DFT results

VASP (PBE) run on P impurity in the Ge(001) surface at Br chemical potential Δμ = −0.12 eV finished: surface energy γ = 0.349 J/m², critical Δμ for surface clearing = -0.654 eV, mean value of the surface stress = -0.240 N/m, distance in μ from phase coexistence = 0.45 eV, segregation energy E_seg = -0.498 eV
Our DFT code (PBEsol) run on Si: the Si(001) surface with 1 B and 3 Ge added, and 1 Si removed, structure ffa053 finished: total energy change from the initial state = -0.15 eV
r2SCAN+rVV10 run on BaPd2 [P6/mmm, no. 191], non-spin-polarized finished: atomic volume = 25.4 A^3/atom
r2SCAN+rVV10 run on InGaO2Cl2 [P2/c] finished: electron band mass = 0.36 mₑ
an estimate of Eu²⁺'s light (r2SCAN+U ΔSCF and a learned potential's force constants) run on strontium hydride iodide [P4/nmm, no. 129] finished: estimated Eu²⁺ Stokes shift = 0.37 eV, estimated FWHM of the Eu²⁺ emission band at 300 K = 287 meV
HSE06 run on MgBeSe2 [Pna21] finished: theoretical electronic band gap = 4.16 eV
r2SCAN+rVV10 run on (0001)-oriented PbMg2I6 surface [P-31m, no. 162] finished: ionization potential = 6.41 eV
r²SCAN run on MgNb2B5 [R-3m, no. 166] finished: atomic volume = 10.1 A^3/atom
the study of a defect (r2SCAN+rVV10, against HSE06's band edges) run on barium hexaselenohypodiphosphate [P21/c, no. 14], H_i defect finished: defect formation energy for a midgap Fermi level, minimized over the allowed atomic chemical potentials = 1.86 eV
r²SCAN run on BaY2NiO5 [P4/mbm, no. 127], non-spin-polarized finished: shear modulus = 83 GPa, E = 211 GPa
HSE06 run on PbMgGe2Cl14 [P-3, no. 147] finished: theoretical electronic band gap = 2.82 eV
r²SCAN run on ThCoSi3 [I4mm, no. 107], H_i defect finished: binding energy (BE) of one additional H atom = -0.71 eV, ΔV on adding one H atom = 2.2 Å³, change in total magnetization of the cell upon insertion of one H atom = 0.00 Bohr magnetons
r2SCAN+rVV10 run on NaPd3H2 [P-3m1, no. 164] finished: volumetric mass density = 7.96 g/cc, E_hull (compound itself excluded from the hull) = 95 meV/atom, cohesive energy per atom = 3.29 eV/atom, total density of states (TDOS) at EF = 0.37 per eV per atom
r2SCAN+D4 run on niobium oxynitride [P4/nmm, no. 129] finished: formation energy = -1.83 eV/atom
r²SCAN run on sodium orthonitrate [P-421c, no. 114] finished: volumetric mass density = 2.79 g/cc, cohesive energy per atom = 3.54 eV/atom
r²SCAN run on ScZrS3 [P3m1] finished: total magnetic moment per atom = 0.00 μB/atom
r²SCAN run on LuHfF7 [P42mc, no. 105] finished: formation energy = -4.17 eV/atom
GGA-PBE run on H3CO–Si–O–Si(NH)–CN dimers at +1.5% strain finished: E_strain + E_steric = 0.70 eV per dimer, ionization potential (IP) = 5.75 eV
Our DFT code (r2SCAN) run on GaP, doped with 10^17.2 cm⁻³ C, grown at 500 °C with anion share 0 and 10^−2 bar of hydrogen, annealed at 500 °C finished: base-10 logarithm of the hole concentration per cm³ = 17.17, acceptor level above the valence band maximum = 0.0392 eV, log₁₀(compensating charge density/cm⁻³) = 12.67, μ − μ_sat = 0.852 eV
r²SCAN run on Pu3Mg4Ni4 [Immm] (remark: the magnetic order is undecided) finished: total magnetic moment per atom = 0.00 μB/atom
r²SCAN run on BaAuGa [Pnma] finished: total magnetic moment per atom = 0.00 μB/atom
r2SCAN+rVV10 run on Ag9GaTeS5 [P213, no. 198] finished: theoretical electronic band gap = 0.57 eV
r2SCAN+rVV10 run on Rb2CaMgCl6 [I4/m] finished: total magnetic moment per atom = 0.00 μB/atom
HSE06 run on YSnSbO6 [P-31c, no. 163] finished: theoretical electronic band gap = 4.98 eV